{"compound": "bixbyite In2O3", "space_group": "Ia-3", "system": "indium-site tin neighboring hydrogen at an interstitial site (Sn(In)–H(i))", "method": "HSE06 hybrid DFT", "binding energy for Sn(In)^+ + H(i)^+ -> (Sn(In)–H(i))^2+ (positive if bound) [eV]": -0.31}
{"compound": "CdInAsS(11-20)", "space_group": "R3m", "system": "CdInAsS-terminated, with CdInAsS beneath, from the bulk band edges", "method": "HSE06 hybrid DFT", "ionization potential [eV]": 5.46}
{"compound": "orthorhombic LaYO3", "space_group": "Pnma", "system": "oxygen-site fluorine (F(O)), Wyckoff 8d, x = 0.19, y = 0.57, z = 0.69", "method": "HSE06 hybrid DFT", "remark": "further charges may be stable", "(+/−) transition level above the valence band [eV]": 5.37, "(+/−) transition level below the conduction band [eV]": 0.96}
{"compound": "SrMg2O3", "space_group": "Immm", "system": "(010) surface, ending in SrMg2O3 over SrMg2O3", "method": "r2SCAN meta-GGA", "outward displacement of the outermost Mg atoms relative to the slab centre [Å]": -0.03, "outward displacement of the outermost Sr atoms relative to the slab centre [Å]": -0.11}
{"compound": "Mg2GeSiN4", "space_group": "Pmn21", "system": "C on N's site, site 4b at 0.24 0.81 0.09", "method": "r2SCAN with HSE06 band edges", "remark": "further charges may be stable", "no. of unpaired e⁻ (charge 0)": 1, "no. of unpaired e⁻ (charge -1)": 0.00}
{"compound": "2H-WS2", "system": "tungsten-site rhenium neighboring a missing sulfur atom (Re(W)–v(S))", "method": "HSE06 hybrid DFT", "total magnetic moment in charge state +1 [μ_B]": 0, "total magnetic moment in charge state 0 [μ_B]": 1, "total magnetic moment in charge state -1 [μ_B]": 0}
{"compound": "BeP2", "space_group": "C2/c", "system": "(110) surface, ending in 2 P over BeP", "method": "r2SCAN meta-GGA", "outward displacement of the outermost P atoms relative to the slab centre [Å]": 0.15}
{"compound": "farringtonite Mg3(PO4)2", "space_group": "P21/c", "system": "(001) surface, ending in half a plane of Mg over O, from the bulk band edges", "method": "r2SCAN meta-GGA", "ionization potential [eV]": 6.93}
{"compound": "Sr(PtxCu1−x)2Sb2 (x = 0.25)", "space_group": "P4/nmm", "system": "statistically disordered mixed crystal", "method": "r2SCAN meta-GGA", "remark": "The cell didn't keep the structure that is given, since the atoms of one kind of site moved 0.24 Å together, so its values are those of a distorted form", "mixing enthalpy ΔH_mix [meV/atom]": 4.2, "interaction parameter of mixing Ω_mix [eV per shared site]": 0.056, "ρ [g cm⁻³]": 7.67, "excess volume relative to Vegard's law [%]": 0.1}
{"compound": "SmNaSe2", "space_group": "R-3m", "system": "Fe on the Sm site", "method": "r2SCAN+rVV10 with HSE06 band edges", "PL band width W(300 K) for hole capture by the -1 state [eV]": 0.33}
{"compound": "Ag6SiO4(SeO4)", "space_group": "I41/amd", "system": "missing silver atom (v(Ag)), 8e (0, 0.25, 0.11), μi from equilibrium with the host's decomposition phases", "method": "r2SCAN with HSE06 band edges", "defect formation energy E^f for a mid-gap Fermi level [eV]": 1.04}
{"compound": "BaCu2SnSe4(100)", "space_group": "Ama2", "system": "terminated by a half layer of Ba, with Se beneath, from the bulk band edges", "method": "r2SCAN+rVV10", "ionization potential [eV]": 3.74}
{"compound": "Bi2O1.875S1.125", "space_group": "P21/c", "system": "statistically disordered mixed crystal", "method": "r2SCAN meta-GGA", "remark": "The cell didn't keep the structure that is given, since its atoms moved up to 2.2 Å from their sites, so its values are those of a distorted form", "mixing enthalpy ΔH_mix [meV/atom]": 61.6, "interaction parameter of mixing Ω_mix [eV per shared site]": 0.438, "ρ [g cm⁻³]": 7.47, "excess volume relative to Vegard's law [%]": 6.2}
{"compound": "PtVS4", "space_group": "P1", "method": "HSE06 hybrid DFT", "theoretical single-layer band gap [eV]": 1.50}
{"compound": "Au4Al(110)", "space_group": "P213", "system": "Au-terminated, with Au, Au, Au and AuAl beneath", "method": "r2SCAN meta-GGA", "outward displacement of the outermost Au atoms relative to the slab centre [Å]": -0.57}
{"compound": "AgCuGeSe3", "space_group": "Cc", "system": "hydrogen at an interstitial site (H(i)), optimal growth conditions for forming the defect", "method": "r2SCAN with HSE06 band edges", "remark": "further charges may be stable", "defect formation energy E^f for a mid-gap Fermi level [eV]": 1.14}
{"compound": "SrAg2SiS4", "space_group": "I222", "system": "Al on Si's site, in the growth that favours it most", "method": "r2SCAN with HSE06 band edges", "defect formation energy E^f for a mid-gap Fermi level [eV]": -0.78}
{"compound": "HgZnTe2(001)", "space_group": "I-42d", "system": "terminated by Hg (out of HgZn), with 2 Te beneath, from the bulk band edges", "method": "HSE06 hybrid DFT", "ionization potential [eV]": 5.20}
{"compound": "VSbS4", "space_group": "C2/m", "system": "neutral missing sulfur atom (Va(S)), 4i site at (0.38, 0, 0.73), S-rich conditions", "method": "r2SCAN+rVV10", "unrelaxed formation energy E_f [eV]": 2.61, "change in total magnetic moment [μ_B]": 0.0}
{"compound": "ZrO2", "space_group": "P42/nmc", "system": "Cl migration by the interstitial mechanism, tetragonal, charge -1", "method": "r2SCAN meta-GGA", "remark": "The r2SCAN search in the smaller supercell gave a path whose top lies 0.7 eV above this path's highest saddle in that same cell; With this defect the whole of the smaller supercell can distort from the tetragonal structure, and fall in r2SCAN by 1.8 eV; The lowest form's or the saddle's largest moves, in the smaller cell and then in HSE06, add up to over 0.8 Å, so HSE06's value is less sure; HSE06's change was taken on three hops in the smaller supercell", "migration barrier in the (0 0 1) plane [eV]": 0.95, "upper limit of the migration energy for three-dimensional diffusion [eV]": 1.58}
{"compound": "HfZrO4", "space_group": "Pc", "system": "Ti on Hf's site next to Y on Zr's site, an ordered alloy", "method": "HSE06 hybrid DFT", "remark": "the host may rearrange around Ti_Hf–Y_Zr(+1)", "(+/0) donor level above the valence band [eV]": 0.62, "(+/0) donor level below the conduction band [eV]": 4.96}
{"compound": "Ba2Si", "space_group": "Pnma", "system": "(100) surface, ending in Ba over Ba and 2 Si, from the bulk band edges", "method": "r2SCAN meta-GGA", "remark": "The ionisation energy lies outside the usual range, so it may be wrong", "ionization potential [eV]": 1.75}
{"compound": "Cd5ZnO6(11-1)", "space_group": "C2/m", "system": "O-terminated, with 2 Cd beneath, from the bulk band edges", "method": "r2SCAN meta-GGA", "ionization potential [eV]": 5.31}
{"compound": "grossite (CaAl4O7)", "system": "(20-1) face, Al-terminated, with 2 O beneath, from the bulk band edges", "method": "HSE06 hybrid DFT", "E_vac − E_CBM [eV]": 1.72}
{"compound": "SnTaO3", "space_group": "C2", "system": "F on O's site, site 4c at 0.15 0.63 0.34, in the growth that favours it most", "method": "r2SCAN with HSE06 band edges", "remark": "further charges may be stable; Its formation energy is below zero at every Fermi level, so either the crystal takes up this defect in bulk, or a competing phase that would limit it isn't listed", "defect formation energy E^f for a mid-gap Fermi level [eV]": -0.60}
{"compound": "HgIn4Te3(100)", "space_group": "Pmn21", "system": "terminated by a half layer of In, with 2 Te beneath and, on the other side, terminated by a half layer of In, with HgIn2Te beneath", "method": "r2SCAN+rVV10", "avg. surface energy γs [J m⁻²]": 0.41, "mean direction-averaged surface stress (tensile positive) [N/m]": 0.2}
{"compound": "Cu2BeSiTe4(102)", "space_group": "I-42m", "system": "Cu2BeSiTe4-terminated, with Cu2BeSiTe4 beneath", "method": "r2SCAN+rVV10", "outward displacement of the outermost Cu atoms relative to the slab centre [Å]": -0.54, "outward displacement of the outermost Si atoms relative to the slab centre [Å]": -0.90, "outward displacement of the outermost Be atoms relative to the slab centre [Å]": -0.59}
{"compound": "Cd4SeS3", "space_group": "Pmn21", "system": "cadmium-site iron (Fe(Cd)), at (0.24, 0.66, 0.98) on the 4b Wyckoff position", "method": "r2SCAN+rVV10 with HSE06 band edges", "no. of unpaired e⁻ (charge +1)": 5, "no. of unpaired e⁻ (charge 0)": 4}
{"compound": "GeSeS", "space_group": "P21/c", "system": "Se on Ge's site", "method": "r2SCAN+rVV10 with HSE06 band edges", "remark": "further charges may be stable", "(2+/0) transition level above the valence band [eV]": 0.70, "(2+/0) transition level below the conduction band [eV]": 1.91}
{"compound": "Y2Si2O7(103)", "space_group": "P21/m", "system": "terminated by Si (out of SiO2), with a half layer of Y2O3, 2 O (out of SiO2) and SiO2 beneath", "method": "r2SCAN meta-GGA", "occupied surface-state energy referenced to the valence band top [eV]": 1.02, "unoccupied surface-state position below the conduction band edge [eV]": 2.05, "azimuthally averaged tensile surface stress [N/m]": 0.8}
{"compound": "SrIrP(110)", "space_group": "P213", "system": "terminated by 2 Sr, with SrIrP beneath", "method": "r2SCAN meta-GGA", "workfunction [eV]": 2.35}
{"compound": "Ba(PF6)F", "space_group": "P-1", "system": "O on F's site, site 2i at 0.4 0.69 0.25", "method": "r2SCAN with HSE06 band edges", "no. of unpaired e⁻ (charge +1)": 0.00, "no. of unpaired e⁻ (charge 0)": 1, "no. of unpaired e⁻ (charge -1)": 0.00}